DFT results

## RbSc2TlSe4 in P-6m2, on the lattice of RbY2TlSe4
HSE12s results
remark: doubtful
electron effective mass: 1.43 mₑ

## Nb4MnCrB4 in P4/m
OFR2 results
near-Fermi-level density of states (DOS, window half-width ≈ 0.2 eV): 0.384 states/eV per atom